Cu<sub>2</sub>O(100) at a bridging OH coverage of 5.6 nm⁻² (a proxy for the native oxide on Cu) versus amorphous SiO<sub>2</sub> at a surface OH coverage of 4.1 nm⁻², initial uptake of dicarbonyl(cyclopentadienyl)cobalt with no inhibitor, at 10 Pa precursor
functional: transition-state theory on rev-vdW-DF2//r2SCAN+rVV10 (no better than guessing on published processes)
remark: this method missed its lab check on sticking probabilities; first steps on ideal surfaces, not a film's selectivity; one patch of a glass that a learned potential made; the slab has a lower form; this approach missed its lab check on selectivity; uptake on SiO2 may be too low; uptake on oxidised Cu may be too low
decimal log of the ratio of uptake rates on oxidized Cu and on SiO<sub>2</sub> at 150 °C: 5.8
decimal log of the ratio of uptake rates on oxidized Cu and on SiO<sub>2</sub> at 250 °C: 4.4
decimal log of the ratio of uptake rates on oxidized Cu and on SiO<sub>2</sub> at 350 °C: 2.8